Si<sub>0.5</sub>Ge<sub>0.5</sub>(100)-(2×1):H with one H per dimer atom, Si atom (in Cl5Si2; bonded to 2 Cl and Si, and to Si of the surface) of the adsorbed product of the step Si-H* + Si2Cl6 → Si-Si(SiCl3)Cl2* + HCl (SiCl3 = trichlorosilyl), coverage 0.82 per nm² | PBEsol ΔSCF on r2SCAN+rVV10 geometries (remark: its lab check passed, but had no case like this; one random arrangement of the alloy; the product may have lower forms) | core-level Si 2p3/2 binding energy (from the vacuum level of the adsorbate-free surface, calibrated to one measured line) 106.16 eV | core-level Si 2p3/2 binding-energy shift (relative to the substrate's own line) 2.08 eV
α-cristobalite SiO2(101) with 4.9 single silanols per nm², Si atom (in C4H13N2O3Si; bonded to O and 2 N, and to O of the surface) of the adsorbed product of the step O-SiH(NMe2)2* + O3 → O-Si(NMe2)2(OOOH)* (earlier: SiH(NMe2)3 binds at O-H and loses NMe2 as HNMe2), coverage 0.61 per nm² | PBEsol ΔSCF on r2SCAN+rVV10 geometries (remark: its lab check passed, but had no case like this; the product may have lower forms) | core-level Si 2p3/2 binding energy (from the vacuum level of the adsorbate-free surface, calibrated to one measured line) 107.59 eV | core-level Si 2p3/2 binding-energy shift (relative to the substrate's own line) -0.82 eV